DFT results

Formula	System	Method	Remark	Isotropic ¹⁷O hyperfine coupling [MHz]	Principal ¹⁷O hyperfine value (smallest in size) [MHz]	Principal ¹⁷O hyperfine value (middle in size) [MHz]	Principal ¹⁷O hyperfine value (largest in size) [MHz]
non-crystalline InGaZnO$_{4}$	O atom (neighbours Ga at 1.90 Å (which has 4 O), Zn at 2.00 Å (4 O), Zn at 2.06 Å (3 O), Zn at 2.10 Å (4 O); 3.1 Å from the defect) at an O vacancy holding one H (charge 0; as H on metal; the missing O was bonded to 3 In and 1 Zn; nearest metals Zn at 1.8 Å, In at 1.9 Å, In at 2.3 Å, In at 2.3 Å and Ga at 3.5 Å)	LAK on r2SCAN geometries	not checked against measurements; a learned potential made the glass; it may ionize in a larger cell; this form is never the stable one in HSE06	-83.0	-77.7	-77.8	-93.4